Relaxed structures from a DFT study of W on Al's site in Al2SbAs (P-4m2)

They can include metastable forms and reference structures, such as a clean host or a free molecule. Learned potentials proposed many of the starting structures, and made any amorphous part.

A periodic cell (Al23As12Sb12W, charge +3), relaxed in r2SCAN+rVV10 with forces of up to 0.13 eV/Å left:
48
Lattice="-4.1789 -8.3578 -5.9181 4.1789 -8.3578 5.9181 -8.3578 4.1789 5.9181" pbc="T T T"
As -6.263 -6.268 -3.002
Al -2.157 -12.554 -1.626
Al -6.265 -8.429 -1.582
Al -2.103 -8.407 -1.561
Al -6.25 -4.121 -1.584
Al -2.111 -4.111 -1.563
Sb 0.014 -16.627 0.037
Sb -4.187 -12.523 0.013
Sb -4.192 -8.351 0.001
Sb -8.355 -4.213 -0.006
Sb -4.192 -4.199 0.019
Sb 0.005 -12.607 0.07
Al -8.262 -2.093 1.54
Al -4.175 -10.436 1.591
Al -8.351 -6.296 1.587
Al -4.184 -6.286 1.615
Al -0.016 -6.268 1.597
Al -4.188 -2.108 1.596
W 0.011 -14.63 1.68
Al -0.004 -10.4 1.674
Al 0 -2.131 1.673
As -6.285 -10.437 2.931
As -10.417 -2.075 2.925
As -2.104 -10.433 2.966
As -10.419 -6.277 2.965
As -6.291 -6.278 2.962
As -2.088 -6.277 2.955
As -6.259 -2.099 2.971
As -2.099 -2.11 2.952
Al -6.192 -12.517 4.249
Al -6.212 -8.37 4.275
Al -2.085 -8.344 4.316
Al 2.013 -8.325 4.279
Al -6.262 -4.192 4.304
Al -2.091 -4.202 4.307
Al -6.275 -0.007 4.304
Sb -0.006 -8.381 5.934
Sb -4.178 -8.341 5.921
Sb -8.34 -4.19 5.902
Sb -4.178 -4.176 5.891
Sb -8.354 0.017 5.904
Sb -4.189 0.012 5.883
Al -0.089 -6.272 7.469
Al -4.181 -6.243 7.487
Al -4.173 -2.091 7.465
As -6.244 -2.073 8.85
As -2.124 -6.27 8.887
As -6.242 -6.243 8.882

A periodic cell (Al23As12Sb12W, charge +1, atomic moments summing to 1.7 μB), relaxed in r2SCAN+rVV10 with forces of up to 0.18 eV/Å left:
48
Lattice="-4.1789 -8.3578 -5.9181 4.1789 -8.3578 5.9181 -8.3578 4.1789 5.9181" pbc="T T T"
As -6.311 -6.269 -2.955
Al -2.114 -12.555 -1.61
Al -6.278 -8.397 -1.597
Al -2.086 -8.394 -1.576
Al -6.273 -4.149 -1.594
Al -2.087 -4.14 -1.574
Sb -4.189 -8.355 -0.011
Sb -12.522 -4.157 0.015
Sb -8.361 -4.191 0.001
Sb -4.186 -4.183 -0.003
Al -4.181 -10.441 1.579
Al -0.002 -10.442 1.639
Al -8.351 -6.282 1.586
Al -4.182 -6.275 1.59
Al -0.004 -6.267 1.589
Al -8.306 -2.086 1.562
Al -4.182 -2.096 1.587
Al 0.008 -2.093 1.637
W 0.004 -14.622 1.675
As -6.272 -10.444 2.938
As -2.089 -6.268 2.946
As -2.104 -10.44 2.958
As -10.424 -6.281 2.968
As -6.274 -6.277 2.957
As -10.398 -2.091 2.979
As -6.258 -2.095 2.965
As -2.096 -2.103 2.951
Al -6.238 -12.518 4.289
Al -6.236 -8.37 4.295
Al -2.09 -8.348 4.305
Al 2.064 -8.338 4.309
Al -6.27 -4.189 4.313
Al -2.095 -4.187 4.307
Al -6.27 -0.001 4.311
Sb -8.347 -8.373 5.932
Sb -0.01 -8.368 5.915
Sb -4.169 -8.346 5.913
Sb -8.349 -4.196 5.919
Sb -4.18 -4.179 5.902
Sb -0.009 -4.171 5.911
Sb -8.348 0.019 5.919
Sb -4.186 -0.001 5.907
Al -4.186 -6.256 7.498
Al -0.06 -6.266 7.476
Al -4.181 -2.093 7.49
As -6.253 -6.254 8.885
As -2.111 -6.263 8.882
As -6.264 -2.088 8.862

A periodic cell (Al23As12Sb12W, charge -1, atomic moments summing to 1.7 μB), relaxed in r2SCAN+rVV10 with forces of up to 0.22 eV/Å left:
48
Lattice="-4.1789 -8.3578 -5.9181 4.1789 -8.3578 5.9181 -8.3578 4.1789 5.9181" pbc="T T T"
W -4.091 -6.266 -4.048
As -6.371 -6.274 -2.983
Al -2.066 -12.551 -1.612
Al -6.285 -8.364 -1.628
Al -2.067 -8.383 -1.614
Al -6.296 -4.186 -1.63
Al -2.081 -4.16 -1.615
Sb -4.181 -8.351 -0.033
Sb 0.001 -8.383 0.01
Sb -8.372 -4.172 -0.012
Sb -4.187 -4.187 -0.029
Sb -0.004 -4.152 0.007
Sb -0.034 -16.576 0.058
Sb -0.026 -12.67 0.054
Al -0.013 -10.51 1.568
Al -4.193 -10.445 1.567
Al -8.354 -6.261 1.585
Al -4.187 -6.272 1.581
Al -0.009 -6.265 1.564
Al -8.235 -2.086 1.572
Al -4.128 -2.092 1.566
Al 0.03 -2.028 1.566
As -6.276 -10.441 2.944
As -2.106 -10.448 2.942
As -2.094 -6.27 2.944
As 2.068 -6.27 2.937
As -2.057 -2.099 2.944
As 2.061 -10.447 2.958
As -10.431 -6.273 2.957
As -6.273 -6.273 2.965
As -10.232 -2.096 3.011
As -6.184 -2.091 2.961
Al -6.324 -12.511 4.336
Al -6.312 -8.371 4.337
Al -2.095 -8.364 4.3
Al 2.103 -8.35 4.308
Al -6.272 -4.179 4.318
Al -2.084 -4.178 4.303
Al -6.28 0.001 4.321
Sb -4.184 -8.355 5.903
Sb -0.005 -8.351 5.901
Sb -4.176 -4.184 5.909
Sb 0.002 -4.185 5.902
Sb -4.182 0.002 5.913
Al -4.222 -6.271 7.51
Al -0.097 -6.266 7.51
Al -4.195 -2.09 7.504
As -2.163 -6.258 8.899

A periodic cell (Al23As12Sb12W, charge -1, atomic moments summing to 2.8 μB), relaxed in r2SCAN+rVV10 with forces of up to 0.19 eV/Å left:
48
Lattice="-4.1789 -8.3578 -5.9181 4.1789 -8.3578 5.9181 -8.3578 4.1789 5.9181" pbc="T T T"
W -4.172 -6.272 -4.119
As -6.408 -6.274 -2.938
Al -2.076 -12.539 -1.63
Al -6.284 -8.343 -1.592
Al -2.06 -8.339 -1.589
Al -6.301 -4.196 -1.593
Al -2.07 -4.19 -1.588
Sb -0.026 -16.62 -0.023
Sb -8.368 -8.353 0.02
Sb -4.172 -8.346 -0.015
Sb -8.388 -4.159 0.004
Sb -4.179 -4.175 -0.018
Sb 0.014 -4.141 0.024
Al -4.182 -10.45 1.564
Al -0.014 -10.534 1.583
Al -4.178 -6.258 1.581
Al -0.003 -6.268 1.576
Al -8.356 -6.248 1.593
Al -8.276 -2.081 1.602
Al -4.137 -2.085 1.581
Al 0.024 -2.01 1.592
As -6.264 -10.447 2.933
As 2.076 -6.278 2.94
As -2.104 -10.47 2.95
As 2.062 -10.482 2.955
As -6.26 -6.252 2.953
As -2.089 -6.267 2.95
As -10.433 -6.239 2.966
As -10.304 -2.086 2.997
As -6.199 -2.087 2.966
As -2.063 -2.073 2.961
Al -6.295 -12.529 4.305
Al -6.274 -8.36 4.296
Al -2.091 -8.37 4.298
Al 2.081 -8.374 4.287
Al -6.257 -4.175 4.322
Al -2.073 -4.171 4.308
Al -6.268 0.004 4.325
Sb -8.356 -8.463 5.888
Sb -4.179 -8.368 5.895
Sb -0.003 -8.358 5.894
Sb -8.337 -4.219 5.94
Sb -4.163 -4.185 5.915
Sb 0.015 -4.193 5.901
Al -4.223 -6.285 7.5
Al -0.091 -6.279 7.506
Al -4.19 -2.092 7.509
As -2.158 -6.277 8.877

A periodic cell (Al23As12Sb12W, charge -3), relaxed in r2SCAN+rVV10 with forces of up to 0.21 eV/Å left:
48
Lattice="-4.1789 -8.3578 -5.9181 4.1789 -8.3578 5.9181 -8.3578 4.1789 5.9181" pbc="T T T"
Sb -4.099 -8.045 -5.671
W -4.244 -5.933 -3.704
As -6.492 -6.578 -3.092
Al -2.774 -4.387 -2.076
Al -2.042 -8.394 -1.68
Al -1.998 -12.531 -1.558
Al -6.336 -8.49 -1.565
Sb -8.005 -4.287 -0.325
Sb -4.17 -8.269 -0.063
Sb -0.295 -4.111 -0.129
Sb -4.143 -12.489 0.048
Sb -0.027 -12.521 0.199
Sb -4.193 -4.07 0.154
Al -8.149 -2.267 1.424
Al -8.297 -6.22 1.497
Al 0.055 -2.056 1.508
Al -4.177 -10.347 1.592
Al -0.006 -10.283 1.562
Al -4.173 -6.216 1.617
Al -0.001 -6.108 1.555
Al -4.102 -2.012 1.709
As -10.164 -2.256 2.816
As -2.076 -10.334 2.938
As -10.38 -6.303 2.912
As -6.271 -10.42 2.989
As -6.267 -6.286 2.986
As -2.065 -6.262 2.986
As 2.062 -6.266 3.005
As -1.997 -2.16 2.998
As -6.204 -2.065 2.991
As 1.982 -10.389 3.055
Al -1.437 -12.631 3.785
Al -6.255 -4.163 4.316
Al -6.336 -8.36 4.418
Al -2.071 -8.327 4.354
Al -2.068 -4.208 4.368
Al -6.425 -0.004 4.402
Al -6.246 -12.493 4.457
Al 2.183 -8.304 4.46
Sb -8.353 -4.049 5.888
Sb -4.259 -0.055 5.945
Sb -4.172 -8.376 5.954
Sb 0.005 -8.29 6.002
Sb -4.186 -4.223 5.964
Al -4.323 -6.303 7.597
Al -0.251 -6.192 7.592
Al -4.206 -2.115 7.57
As -2.278 -6.233 8.987

A periodic cell (Al23As12Sb12W, charge -3, atomic moments summing to 1.6 μB), relaxed in r2SCAN+rVV10 with forces of up to 0.20 eV/Å left:
48
Lattice="-4.1789 -8.3578 -5.9181 4.1789 -8.3578 5.9181 -8.3578 4.1789 5.9181" pbc="T T T"
W -4.172 -5.87 -3.745
As -6.483 -6.524 -2.976
Al -2.683 -4.315 -2.055
Al -2.044 -12.528 -1.569
Al -6.345 -8.482 -1.561
Al -2.059 -8.41 -1.639
Sb -8.046 -4.229 -0.272
Sb -0.279 -4.085 -0.14
Sb -4.188 -8.324 -0.032
Sb -4.159 -12.544 0.059
Sb -0.023 -12.479 0.125
Sb -4.207 -4.141 0.121
Sb 0.04 -16.377 0.223
Al -8.314 -6.187 1.504
Al -0.019 -6.102 1.548
Al -8.165 -2.241 1.466
Al 0.032 -2.016 1.512
Al -4.185 -10.402 1.597
Al -0.013 -10.299 1.572
Al -4.174 -6.254 1.619
Al -4.1 -2.062 1.665
As -2.088 -10.364 2.932
As -10.398 -6.292 2.916
As -10.15 -2.259 2.89
As -6.275 -10.428 2.989
As 2.01 -10.362 3.019
As -6.27 -6.274 2.982
As -2.075 -6.279 2.988
As 2.052 -6.258 2.991
As -2.009 -2.16 2.997
As -6.189 -2.068 2.986
Al -1.467 -12.666 3.76
Al -2.095 -8.358 4.34
Al -6.254 -4.159 4.32
Al -6.315 -8.354 4.391
Al 2.164 -8.299 4.445
Al -2.07 -4.217 4.36
Al -6.401 0.002 4.394
Al -6.256 -12.486 4.472
Sb -8.351 -4.055 5.899
Sb -4.179 -8.368 5.964
Sb -0.019 -8.347 5.956
Sb -4.18 -4.197 5.961
Sb -4.255 -0.031 5.96
Al -4.278 -6.282 7.585
Al -0.181 -6.278 7.587
Al -4.208 -2.095 7.571
As -2.231 -6.232 8.978

A periodic cell (Al23As12Sb12W, charge -2, atomic moments summing to 0.9 μB), relaxed in r2SCAN+rVV10 with forces of up to 0.15 eV/Å left:
48
Lattice="-4.1789 -8.3578 -5.9181 4.1789 -8.3578 5.9181 -8.3578 4.1789 5.9181" pbc="T T T"
W -4.237 -5.925 -3.651
As -6.505 -6.548 -3.025
Al -2.628 -4.32 -2.038
Al -2.048 -8.421 -1.663
Al -2.024 -12.546 -1.551
Al -6.326 -8.494 -1.543
Sb -8.047 -4.266 -0.289
Sb -0.268 -4.084 -0.15
Sb -4.158 -12.515 0.047
Sb -4.163 -8.309 -0.039
Sb -4.17 -4.13 0.119
Sb 0.048 -16.34 0.226
Sb -0.025 -12.551 0.186
Al -8.148 -2.246 1.445
Al -8.315 -6.213 1.513
Al -0.013 -6.101 1.542
Al 0.035 -2.003 1.493
Al -4.193 -10.383 1.604
Al -0.006 -10.306 1.554
Al -4.181 -6.251 1.624
Al -4.104 -2.049 1.666
As -10.182 -2.289 2.818
As -2.079 -10.332 2.924
As -10.407 -6.317 2.913
As -6.279 -10.427 3
As 2.002 -10.364 3.018
As -6.277 -6.288 2.988
As -2.069 -6.264 2.978
As 2.051 -6.264 2.997
As -6.194 -2.071 2.98
As -2.005 -2.146 2.978
Al -1.49 -12.588 3.826
Al -6.254 -4.164 4.312
Al -6.329 -8.363 4.413
Al -2.082 -8.328 4.352
Al 2.185 -8.299 4.442
Al -2.077 -4.201 4.353
Al -6.392 0 4.387
Al -6.262 -12.482 4.467
Sb -8.354 -4.055 5.89
Sb -4.18 -8.373 5.962
Sb 0.01 -8.328 5.966
Sb -4.185 -4.203 5.958
Sb -4.248 -0.04 5.955
Al -4.286 -6.282 7.586
Al -0.236 -6.24 7.564
Al -4.211 -2.106 7.573
As -2.244 -6.226 8.986

A periodic cell (Al23As12Sb12W, charge -2, atomic moments summing to 2.2 μB), relaxed in r2SCAN+rVV10:
48
Lattice="-4.1789 -8.3578 -5.9181 4.1789 -8.3578 5.9181 -8.3578 4.1789 5.9181" pbc="T T T"
W -4.171 -5.9 -3.79
As -6.496 -6.452 -2.972
Al -5.687 -4.31 -1.999
Al -2.664 -4.299 -2.002
Al -2.06 -12.534 -1.595
Al -2.067 -8.405 -1.632
Al -6.323 -8.434 -1.545
Sb -8.081 -4.222 -0.234
Sb -0.28 -4.067 -0.144
Sb -4.166 -12.54 0.03
Sb -4.173 -8.328 -0.011
Sb -0.014 -12.513 0.077
Sb 0.029 -16.369 0.192
Sb -4.168 -4.146 0.17
Al -8.331 -6.187 1.525
Al -0.017 -6.097 1.532
Al -8.168 -2.229 1.481
Al 0.015 -1.993 1.495
Al -4.185 -10.425 1.608
Al -0.005 -10.336 1.557
Al -4.169 -6.272 1.65
Al -4.112 -2.045 1.685
As -2.071 -10.412 2.932
As -10.428 -6.283 2.913
As -10.181 -2.242 2.879
As -6.276 -10.448 2.993
As 2.016 -10.379 2.995
As -6.279 -6.278 2.987
As -2.06 -6.283 2.989
As 2.051 -6.264 2.977
As -6.202 -2.057 3
As -2.012 -2.116 2.995
Al -2.081 -8.38 4.338
Al -6.261 -4.16 4.321
Al -2.085 -4.198 4.346
Al -6.291 -8.367 4.368
Al 2.178 -8.314 4.415
Al -6.392 0.016 4.399
Al -6.264 -12.501 4.467
Sb 0.008 -8.365 5.936
Sb -8.359 -4.067 5.904
Sb -4.175 -8.377 5.957
Sb -4.186 -4.195 5.957
Sb -4.242 -0.013 5.959
Al -0.182 -6.285 7.535
Al -4.258 -6.283 7.575
Al -4.205 -2.092 7.561
As -2.201 -6.235 8.961

A periodic cell (Al23As12Sb12W, charge -2, atomic moments summing to 3.3 μB), relaxed in r2SCAN+rVV10 with forces of up to 0.22 eV/Å left:
48
Lattice="-4.1789 -8.3578 -5.9181 4.1789 -8.3578 5.9181 -8.3578 4.1789 5.9181" pbc="T T T"
As -6.513 -6.416 -2.938
Al -6.137 -4.299 -1.772
Al -2.066 -12.513 -1.648
Al -6.327 -8.428 -1.578
Al -2.057 -8.338 -1.61
Al -2.079 -4.223 -1.643
Sb -8.261 -4.167 -0.077
Sb -4.182 -8.36 -0.037
Sb 0.012 -8.362 0.023
Sb -4.154 -4.189 -0.027
Sb -0.012 -4.126 0.02
Sb -0.002 -16.507 0.121
Al -4.185 -10.46 1.556
Al 0.001 -10.505 1.577
Al -4.166 -6.264 1.563
Al -8.346 -6.221 1.569
Al 0.005 -6.248 1.577
Al -8.284 -2.119 1.58
Al -4.149 -2.108 1.583
Al 0.011 -1.988 1.561
W -0.083 -14.365 1.908
As -2.097 -10.478 2.918
As -10.441 -6.227 2.934
As -6.242 -6.238 2.934
As -6.257 -10.456 2.952
As 2.06 -10.454 2.983
As -2.084 -6.297 2.951
As 2.071 -6.286 2.97
As -10.312 -2.113 2.963
As -6.211 -2.085 2.968
As -2.07 -2.128 2.956
Al -2.091 -8.405 4.287
Al -6.254 -8.341 4.279
Al -6.262 -4.17 4.329
Al -2.072 -4.21 4.311
Al -6.281 0.001 4.342
Al -6.301 -12.516 4.393
Al 2.143 -8.359 4.367
Sb -8.339 -8.349 5.83
Sb -4.171 -8.37 5.905
Sb -0.014 -8.38 5.896
Sb -4.164 -4.19 5.926
Sb 0.024 -4.211 5.9
Sb -4.206 -0.019 5.975
Al -4.243 -6.287 7.52
Al -0.157 -6.299 7.509
Al -4.195 -2.105 7.547
As -2.197 -6.257 8.916

A periodic cell (Al23As12Sb12W, atomic moments summing to 0.9 μB), relaxed in r2SCAN+rVV10 with forces of up to 0.24 eV/Å left:
48
Lattice="-4.1789 -8.3578 -5.9181 4.1789 -8.3578 5.9181 -8.3578 4.1789 5.9181" pbc="T T T"
Sb -4.176 -8.308 -5.877
As -6.328 -6.272 -2.934
Al -2.085 -12.55 -1.603
Al -6.287 -8.397 -1.604
Al -2.087 -8.39 -1.587
Al -6.288 -4.149 -1.602
Al -2.09 -4.146 -1.582
Sb 0.004 -12.588 0.038
Sb -4.194 -8.358 -0.015
Sb -0.001 -8.366 0.004
Sb -8.374 -4.18 -0.004
Sb -4.194 -4.178 -0.009
Al -0.008 -10.458 1.599
Al -4.191 -10.444 1.579
Al -8.357 -6.271 1.585
Al -4.188 -6.271 1.583
Al -0.006 -6.268 1.586
Al -8.332 -2.085 1.578
Al -4.178 -2.092 1.584
Al 0.013 -2.085 1.599
W -0.007 -14.624 1.719
As -6.279 -10.444 2.942
As -2.096 -6.268 2.947
As -2.089 -2.107 2.946
As -2.107 -10.437 2.95
As 2.088 -10.439 2.961
As -10.431 -6.28 2.966
As -6.276 -6.269 2.958
As 2.084 -6.268 2.951
As -10.403 -2.091 3.001
As -6.258 -2.093 2.957
Al -6.279 -12.522 4.302
Al -6.276 -8.365 4.306
Al -2.094 -8.354 4.305
Al 2.091 -8.349 4.312
Al -6.277 -4.179 4.316
Al -2.093 -4.183 4.307
Al -6.278 -0.004 4.314
Sb -4.182 -8.351 5.905
Sb -0.006 -8.365 5.907
Sb -4.182 -4.181 5.905
Sb -0.004 -4.174 5.907
Sb -8.355 0.007 5.92
Sb -4.192 -0.003 5.913
Al -4.199 -6.265 7.502
Al -0.054 -6.268 7.492
Al -4.191 -2.093 7.499
As -2.121 -6.265 8.882

A periodic cell (Al23As12Sb12W, atomic moments summing to 2.3 μB), relaxed in r2SCAN+rVV10 with forces of up to 0.21 eV/Å left:
48
Lattice="-4.1789 -8.3578 -5.9181 4.1789 -8.3578 5.9181 -8.3578 4.1789 5.9181" pbc="T T T"
W -4.134 -6.264 -4.113
As -6.403 -6.273 -3.016
Al -2.099 -12.551 -1.595
Al -6.293 -8.361 -1.629
Al -2.056 -8.372 -1.598
Al -6.297 -4.187 -1.631
Al -2.062 -4.17 -1.597
Sb -0.014 -16.634 0.031
Sb -0.011 -12.61 0.028
Sb -4.183 -8.351 -0.043
Sb -8.354 -4.181 0
Sb -4.185 -4.192 -0.04
Al -0.015 -10.481 1.612
Al -4.197 -10.439 1.561
Al -8.346 -6.27 1.591
Al -4.188 -6.274 1.571
Al -0.004 -6.268 1.586
Al -8.22 -2.087 1.571
Al -4.14 -2.1 1.559
Al 0.028 -2.056 1.607
As -6.272 -10.439 2.946
As -2.119 -10.447 2.944
As -2.098 -6.269 2.938
As -2.072 -2.096 2.942
As 2.07 -10.442 2.974
As -10.422 -6.276 2.969
As -6.265 -6.278 2.963
As 2.08 -6.27 2.951
As -10.256 -2.093 2.965
As -6.184 -2.095 2.968
Al -6.277 -12.509 4.33
Al -6.268 -8.37 4.33
Al -2.102 -8.357 4.295
Al 2.072 -8.344 4.327
Al -6.258 -4.187 4.318
Al -2.095 -4.18 4.299
Al -6.267 0.001 4.32
Sb -4.17 -8.351 5.915
Sb -0.027 -8.356 5.907
Sb -8.341 -4.205 5.929
Sb -4.174 -4.182 5.915
Sb -0.019 -4.181 5.906
Sb -8.345 0.022 5.93
Sb -4.178 0.002 5.916
Al -4.222 -6.264 7.512
Al -0.135 -6.265 7.494
Al -4.188 -2.091 7.505
As -2.169 -6.255 8.905

A periodic cell (Al23As12Sb12W, charge +2, atomic moments summing to 0.9 μB), relaxed in r2SCAN+rVV10 with forces of up to 0.15 eV/Å left:
48
Lattice="-4.1789 -8.3578 -5.9181 4.1789 -8.3578 5.9181 -8.3578 4.1789 5.9181" pbc="T T T"
Sb -4.17 -8.303 -5.848
As -6.327 -6.271 -2.999
Al -2.122 -12.561 -1.612
Al -6.272 -8.42 -1.594
Al -2.098 -8.403 -1.565
Al -6.267 -4.131 -1.593
Al -2.106 -4.123 -1.562
Sb -4.189 -12.52 -0.005
Sb -4.195 -8.351 -0.007
Sb -8.372 -4.206 -0.015
Sb -4.2 -4.197 0.011
Sb 0.007 -12.586 0.077
Al -8.28 -2.087 1.541
Al -4.183 -10.437 1.582
Al -8.359 -6.287 1.59
Al -4.189 -6.284 1.608
Al -0.01 -6.271 1.593
Al -4.184 -2.101 1.589
Al 0.007 -2.109 1.648
W 0.002 -14.621 1.731
Al -0.007 -10.425 1.655
As -6.282 -10.443 2.926
As -2.092 -6.272 2.947
As -2.097 -2.111 2.948
As -2.111 -10.434 2.959
As 2.101 -10.424 2.975
As -10.424 -6.282 2.975
As -6.292 -6.28 2.964
As -10.387 -2.087 2.951
As -6.258 -2.1 2.962
Al -6.246 -12.51 4.27
Al -6.247 -8.38 4.284
Al -2.095 -8.344 4.308
Al 2.055 -8.32 4.303
Al -6.274 -4.189 4.309
Al -2.099 -4.196 4.305
Al -6.284 -0.008 4.306
Sb -0.011 -8.376 5.919
Sb -4.186 -8.341 5.907
Sb -8.351 -4.193 5.914
Sb -4.183 -4.18 5.895
Sb -8.358 0.01 5.915
Sb -4.191 0.013 5.886
Al -4.203 -6.251 7.495
Al -0.11 -6.265 7.463
Al -4.178 -2.089 7.471
As -2.143 -6.265 8.889
As -6.252 -2.079 8.852

A periodic cell (Al23As12Sb12W, charge -2, atomic moments summing to 2.3 μB), relaxed in r2SCAN+rVV10 with forces of up to 0.18 eV/Å left:
48
Lattice="-4.1789 -8.3578 -5.9181 4.1789 -8.3578 5.9181 -8.3578 4.1789 5.9181" pbc="T T T"
W -4.176 -6.269 -4.037
As -6.423 -6.275 -2.918
Al -2.036 -12.539 -1.644
Al -6.266 -8.355 -1.606
Al -2.068 -8.344 -1.607
Al -6.288 -4.185 -1.609
Al -2.084 -4.187 -1.608
Sb -0.033 -16.563 0.024
Sb -0.007 -12.697 0.016
Sb -8.363 -8.354 0.009
Sb 0.011 -8.391 0.023
Sb -4.166 -8.344 -0.009
Sb -8.392 -4.158 -0.014
Sb -4.178 -4.173 -0.014
Sb 0.002 -4.141 0.021
Al -4.181 -10.454 1.564
Al -0.011 -10.549 1.554
Al -4.178 -6.255 1.59
Al 0.001 -6.264 1.564
Al -8.358 -6.245 1.586
Al -8.28 -2.086 1.594
Al -4.129 -2.084 1.585
Al 0.031 -1.994 1.567
As -2.096 -10.461 2.943
As -6.267 -10.449 2.934
As 2.054 -10.483 2.951
As -2.082 -6.267 2.953
As -10.432 -6.237 2.961
As -6.267 -6.246 2.958
As -10.293 -2.089 3.009
As -6.199 -2.087 2.961
As -2.05 -2.084 2.958
Al -6.336 -12.528 4.312
Al -6.314 -8.363 4.301
Al -2.084 -8.372 4.297
Al 2.116 -8.376 4.281
Al -6.264 -4.168 4.323
Al -2.064 -4.173 4.307
Al -6.276 -0.003 4.325
Sb -4.188 -8.37 5.885
Sb 0.013 -8.359 5.89
Sb -4.162 -4.184 5.915
Sb 0.036 -4.194 5.891
Al -4.231 -6.289 7.501
Al -0.095 -6.279 7.505
Al -4.193 -2.087 7.51
As -2.166 -6.282 8.879
As -6.283 -2.1 8.855

A periodic cell (Al47As24Sb24W, charge +1, atomic moments summing to 1.7 μB), relaxed in r2SCAN+rVV10:
96
Lattice="0 8.3578 11.8363 8.3578 -12.5367 0 8.3578 12.5367 0" pbc="T T T"
Sb 8.358 -12.48 0.013
Sb 8.36 -8.42 0.011
Sb 4.18 -4.178 0.009
Sb 8.36 -4.209 0.004
Sb 12.538 -4.179 0.008
Sb 4.184 -0.007 0.003
Sb 8.36 -0.009 0.005
Sb 12.534 -0.009 0.004
Sb 4.186 4.192 0.003
Sb 8.359 4.189 0.007
Sb 12.532 4.192 0.002
Sb 8.359 8.386 0.005
Al 8.36 -6.286 1.625
Al 4.186 -2.093 1.603
Al 8.359 -2.106 1.598
Al 12.532 -2.095 1.603
Al 4.234 2.093 1.572
Al 8.36 2.09 1.591
Al 12.487 2.093 1.571
Al 4.188 6.275 1.605
Al 8.359 6.285 1.6
Al 12.531 6.275 1.604
Al 8.359 10.463 1.627
W 8.357 -10.448 1.693
As 6.265 -6.26 2.963
As 10.455 -6.261 2.965
As 6.271 -2.09 2.963
As 10.445 -2.091 2.962
As 2.129 2.091 2.974
As 6.282 2.092 2.973
As 10.438 2.092 2.972
As 14.589 2.09 2.976
As 6.273 6.269 2.965
As 10.444 6.269 2.964
As 6.264 10.439 2.963
As 10.453 10.44 2.965
Al 6.268 -4.172 4.33
Al 10.45 -4.173 4.331
Al 2.092 -0.034 4.343
Al 6.269 -0.004 4.324
Al 10.447 -0.004 4.323
Al 14.626 -0.035 4.344
Al 2.096 4.214 4.346
Al 6.271 4.185 4.33
Al 10.445 4.185 4.329
Al 14.624 4.215 4.345
Al 6.272 8.351 4.332
Al 10.445 8.35 4.332
Sb 8.359 -4.179 5.918
Sb 4.185 0.005 5.927
Sb 8.36 0.002 5.915
Sb 12.532 0.008 5.926
Sb 0.003 4.181 5.928
Sb 4.188 4.179 5.934
Sb 8.359 4.177 5.925
Sb 12.53 4.176 5.931
Sb 4.183 8.352 5.923
Sb 8.359 8.36 5.926
Sb 12.536 8.353 5.921
Sb 8.36 12.537 5.929
Al 8.359 -6.26 7.52
Al 8.359 -2.088 7.502
Al 4.176 2.089 7.529
Al 8.359 2.085 7.515
Al 12.543 2.089 7.529
Al 4.182 6.272 7.528
Al 8.359 6.268 7.518
Al 12.537 6.272 7.524
Al 4.197 10.444 7.51
Al 8.359 10.445 7.524
Al 12.523 10.444 7.51
Al 8.359 14.628 7.522
As 6.267 -2.088 8.862
As 10.451 -2.088 8.859
As 6.275 2.087 8.886
As 10.443 2.087 8.885
As 2.084 6.273 8.888
As 6.273 6.262 8.886
As 10.445 6.263 8.883
As 14.632 6.273 8.886
As 6.272 10.447 8.887
As 10.446 10.448 8.886
As 6.274 14.633 8.886
As 10.444 14.632 8.887
Al 6.241 -0.013 10.223
Al 10.478 -0.013 10.222
Al 10.452 4.176 10.249
Al 2.118 8.374 10.223
Al 6.274 8.354 10.242
Al 10.443 8.354 10.241
Al 14.598 8.373 10.224
Al 6.275 12.54 10.242
Al 10.441 12.54 10.242
Al 2.093 4.184 10.252
Al 6.266 4.175 10.252
Al 14.624 4.184 10.251
